First-principles data

Within HSE06 ΔSCF on r2SCAN+rVV10 geometries, a surface O atom (bonded to H and Hf, and to B of the adsorbate; donating an H bond to O; 1.2 Å below the adsorbate-free surface's top heavy atom) beside intact adsorbed BMe3 on amorphous HfO$_{2}$ with a surface OH density of 6.7 nm⁻² (surface concentration Γ = 0.84 nm⁻²) (remark: its lab check passed, but had no case like this; one small patch, and a learned potential made the glass) is found to have an E$_{B}$(O 1s) (adsorbate-free surface E$_{vac}$ = 0, calibrated to one experimental line) of 535.97 eV and an O 1s binding energy shift relative to the substrate peak of 1.62 eV.
silicon-assisted abstraction MoCl$_{4}$* + Si* → MoCl$_{3}$* + SiCl* on Mo(321) precovered with 5.4 Si per nm² (surface cell area 1.11 nm²) was studied in rev-vdW-DF2 (remark: this method missed its lab check on clean surfaces' barriers), where its transition-state destabilisation relative to the clean surface, both energies referenced to the gas (positive = less stable) equals 2.17 eV.
An O atom (bonded to 2 In and 1 Ga; 3.89 Å from the defect) at interstitial H (charge -1; as H on metal; nearest metals Ga at 1.8 Å, In at 2.0 Å, In at 2.7 Å, Ga at 3.2 Å and In at 3.4 Å) in amorphous In-Ga oxide (In:Ga = 1:2) was studied in DFT (r2SCAN) (remark: such values missed their lab check; a learned potential made the glass; usually not the lowest form at this charge), where its C_Q(¹⁷O) equals 6.06 MHz and its electric field gradient asymmetry parameter equals 0.20.
Substitutional Ca on the Si site in 4H-silicon carbide in P6$_{3}$mc (4H polytype, charge -2, on the Si site with 4 C at 1.88 to 1.89 Å, atom: C with 3 Si at 1.79 to 1.80 Å and 1 Ca at 2.24 Å, 2.2 Å from the defect) was studied in PBEsol ΔSCF on r2SCAN geometries (remark: such values missed their lab check), where its ΔE$_{B}$(C 1s) relative to the same site in the perfect lattice equals -2.14 eV and its C 1s core-level binding energy shift relative to the average over C sites in the perfect crystal equals -2.17 eV.
Within r2SCAN+rVV10 on rev-vdW-DF2 geometries, an ordered monolayer of the phosphonic acid C4H11O3P (R-PO(OH)2 → RPO3H* + H*, R = butyl, H* on a surface anion) on bare β-Ga2O3(010) (4.37 molecules per nm², 3 per cell) (remark: this kind of calculation missed its lab check; such changes were mostly too negative; protons moved, so the layer isn't quite the equation's product) is found to have a coating-induced work function change Δφ from the vacuum level shift under flat-band conditions of -1.14 eV.
a single Rh atom adsorbed on monolayer 1T-ZrS$_{2}$ was studied in r2SCAN+rVV10, where its shortest interatomic distance to S at the equilibrium adsorption site (lowest in energy) equals 2.31 Å, its z$_{ad}$ − z$_{top}$(clean) at the lowest-energy site equals 0.60 Å, its Bader charge at the most stable site equals 0.09 e and its abs(μ$_{spin}$) on the adatom (Hirshfeld, lowest site) equals 0.69 μ_B.
Substitutional Ta on the Sn site adjacent to substitutional Al on the Sn site in rutile tin dioxide in P4$_{2}$/mnm (charge +1, spin 1/2, about Cs symmetry, nucleus: Sn with 6 O at 2.05 to 2.10 Å, 4.64 Å from the atom with the most spin, mean of 2 alike) was studied in PBEsol on HSE06 geometries, where its ∫(ρ↑ − ρ↓) dV over the atom's Voronoi cell equals -0.001 electrons.
Substitutional Sc on the Si site in TiSi$_{2}$ (titanium disilicide) in Fddd was studied in optB86b-vdW on r2SCAN geometries (remark: not checked against measurements), where its solution energy of Sc relative to bulk Sc and bulk Si equals 1.03 eV.
Within rev-vdW-DF2, a cluster of 3 Pd atoms on a single layer of 1T-SnS$_{2}$ (adsorbed without reacting with the surface) (remark: the same calculation in r2SCAN+rVV10 missed its lab check; rests on an intact structure that is metastable against reacting with the surface) is found to have a flat-lying to heaped or upright conversion energy of 2.95 eV.
the second intermediate in the aqueous cleavage of the B-N bond of B(NH2)(OH)-NHB(NH2)2 (a cluster model of boron nitride) by HF (3 further explicit waters, etchant at 1 mol/L, associative path; at this point: adduct) was studied in ωB97M-V/SMD//B3LYP-D4, where its B-N Wiberg bond order (bond to the leaving group) equals 0.65, its IAO-derived charge of the boron center equals 0.94 e, its charge of the departing N atom in the intrinsic atomic orbital basis equals -0.76 e and its Wiberg bond index (WBI) for the new B-F bond equals 0.73.
Within DFT (LDA), a bilayer of boron phosphide on WSSe (S-W-Se from the bottom) midway between AbA Ba and AbA Cb stacking (sites lettered from the bottom, anions in capitals, strained to a common lattice) (remark: not checked against measurements) is found to have an energy relative to AbA Ba stacking of -3.91 meV per unit cell, an interlayer separation measured between the facing planes of atoms of 3.451 Å and a ΔV (top vacuum − bottom vacuum) of 790.9 mV.
The reaction P-O + H2S → P-SH + H-O of one molecule with one P-O bond in BPSG dielectric containing three boron and two phosphorus atoms per 14 silicon atoms (represented by Si$_{28}$B$_{6}$P$_{4}$O$_{75}$) (one representative 1.59 Å P–O bond in a 129° P–O–Si linkage, with 4 O ligands on the attacked P and 1 P and 1 Si on the leaving O) was studied in r2SCAN+rVV10 (remark: not checked against measurements; the glass is a bond-switching model), where its encounter complex energy relative to the infinitely separated molecule and glass equals 0.37 eV.